First-principles data

When monoclinic V₂CrNaO₇ [C2] is calculated with r2SCAN+U, the size of the Cr NMR quadrupolar coupling CQ is 2.95 MHz, the highest-frequency Cr NQR line is 1.49 MHz, the electric field gradient (EFG) Vzz at vanadium nuclei is 4.42 ×10²¹ V/m², the quadrupole asymmetry parameter for vanadium is 0.60, the size of the V NMR quadrupolar coupling CQ is 5.55 MHz and the highest-frequency V NQR line is 1.15 MHz. We ran r2SCAN+rVV10 on K2BiAlTe4 [I-42m] and found that its size of the Bi NMR quadrupolar coupling CQ is 31.6 MHz, its highest-frequency Bi NQR line is 5.27 MHz, its electric field gradient (EFG) Vzz at aluminum nuclei is -0.34 ×10²¹ V/m², its quadrupole asymmetry parameter for aluminum is 0.00, its size of the Al NMR quadrupolar coupling CQ is 1.22 MHz and its highest-frequency Al NQR line is 0.365 MHz. We ran DFT (r2SCAN) on RbCoNbSe3 [P21/m] and found that its size of the Co NMR quadrupolar coupling CQ is 49.3 MHz, its highest-frequency Co NQR line is 9.72 MHz, its electric field gradient (EFG) Vzz at niobium nuclei is -6.67 ×10²¹ V/m², its quadrupole asymmetry parameter for niobium is 0.24, its size of the Nb NMR quadrupolar coupling CQ is 51.6 MHz and its highest-frequency Nb NQR line is 8.56 MHz. We ran r2SCAN+U on MgNbMoO6 [P42nm] and found that its size of the Nb NMR quadrupolar coupling CQ is 72.5 MHz, its highest-frequency Nb NQR line is 11.2 MHz, its electric field gradient (EFG) Vzz at molybdenum nuclei is 1.47 ×10²¹ V/m², its quadrupole asymmetry parameter for molybdenum is 0.80, its size of the Mo NMR quadrupolar coupling CQ is 0.782 MHz and its highest-frequency Mo NQR line is 0.214 MHz. When TiTaNb4 [C2/m] is calculated with DFT (r2SCAN), the size of the Ta NMR quadrupolar coupling CQ is 292 MHz and the highest-frequency Ta NQR line is 62.2 MHz. We ran DFT (r2SCAN) on CaLa2Sc2In5 [P4/mbm] and found that its size of the La NMR quadrupolar coupling CQ is 48.7 MHz, its highest-frequency La NQR line is 10.2 MHz, its electric field gradient (EFG) Vzz at scandium nuclei is -2.43 ×10²¹ V/m², its quadrupole asymmetry parameter for scandium is 0.13, its size of the Sc NMR quadrupolar coupling CQ is 12.9 MHz and its highest-frequency Sc NQR line is 2.76 MHz. When tetragonal Co₄LaGe₆ [I-42m] is calculated with DFT (r2SCAN), the size of the Co NMR quadrupolar coupling CQ is 31.0 MHz and the highest-frequency Co NQR line is 6.55 MHz. When tetragonal Sr₂Ge₂Sb [P4/mbm] is calculated with r2SCAN+rVV10, the size of the Ge NMR quadrupolar coupling CQ is 54.5 MHz, the highest-frequency Ge NQR line is 8.89 MHz, the electric field gradient (EFG) Vzz at antimony nuclei is -36.7 ×10²¹ V/m², the quadrupole asymmetry parameter for antimony is 0.00, the size of the Sb NMR quadrupolar coupling CQ is 482 MHz and the highest-frequency Sb NQR line is 145 MHz. When tetragonal Al₂Co₃Mg [P4/mmm] is calculated with DFT (r2SCAN), the size of the Al NMR quadrupolar coupling CQ is 0.648 MHz and the highest-frequency Al NQR line is 0.194 MHz. When hexagonal Sn₂Pd₃Ca [P6/mmm] is calculated with DFT (r2SCAN), the size of the Pd NMR quadrupolar coupling CQ is 55.4 MHz, the highest-frequency Pd NQR line is 15.4 MHz, the electric field gradient (EFG) Vzz at tin nuclei is -16.7 ×10²¹ V/m² and the quadrupole asymmetry parameter for tin is 0.00. When orthorhombic AlK₂CsAs₂ [Ibam] is calculated with r2SCAN+rVV10, the size of the K NMR quadrupolar coupling CQ is 4.93 MHz, the highest-frequency K NQR line is 2.57 MHz, the electric field gradient (EFG) Vzz at aluminum nuclei is -0.37 ×10²¹ V/m², the quadrupole asymmetry parameter for aluminum is 0.92, the size of the Al NMR quadrupolar coupling CQ is 1.33 MHz and the highest-frequency Al NQR line is 0.356 MHz. When rhombohedral GaZn₆NiSr₂ [R-3m] is calculated with DFT (r2SCAN), the size of the Ni NMR quadrupolar coupling CQ is 0.903 MHz, the highest-frequency Ni NQR line is 0.451 MHz, the electric field gradient (EFG) Vzz at zinc nuclei is -6.25 ×10²¹ V/m², the quadrupole asymmetry parameter for zinc is 0.03, the size of the Zn NMR quadrupolar coupling CQ is 18.4 MHz and the highest-frequency Zn NQR line is 5.53 MHz. We ran r2SCAN+rVV10 on orthorhombic SnZrNiS₃ [Cmcm] and found that its size of the Zr NMR quadrupolar coupling CQ is 21.0 MHz, its highest-frequency Zr NQR line is 6.20 MHz, its electric field gradient (EFG) Vzz at tin nuclei is -18.9 ×10²¹ V/m² and its quadrupole asymmetry parameter for tin is 0.88. When tetragonal CuBaSb [I4₁md] is calculated with r2SCAN+rVV10, the size of the Cu NMR quadrupolar coupling CQ is 49.7 MHz, the highest-frequency Cu NQR line is 24.8 MHz, the electric field gradient (EFG) Vzz at antimony nuclei is -16.2 ×10²¹ V/m², the quadrupole asymmetry parameter for antimony is 0.10, the size of the Sb NMR quadrupolar coupling CQ is 212 MHz and the highest-frequency Sb NQR line is 63.6 MHz. We ran DFT (r2SCAN) on hexagonal Mn₆ZrSi₆ [P6/mmm] and found that its size of the Mn NMR quadrupolar coupling CQ is 47.8 MHz and its highest-frequency Mn NQR line is 14.0 MHz. When MgVSiO5 [Cc] is calculated with r2SCAN+U, the size of the V NMR quadrupolar coupling CQ is 7.29 MHz, the highest-frequency V NQR line is 1.53 MHz, the electric field gradient (EFG) Vzz at silicon nuclei is 1.55 ×10²¹ V/m² and the quadrupole asymmetry parameter for silicon is 0.39.